Calculated properties

* clean InAs(110), reaction Te (adatom) + As (top layer) → Te (top layer) + As (adatom) (incorporation of an adatom), 1.57 nm² cell: r²SCAN+rVV10 Bader atomic charge of the Te adatom -0.34 e, top-layer Te Bader charge -0.62 e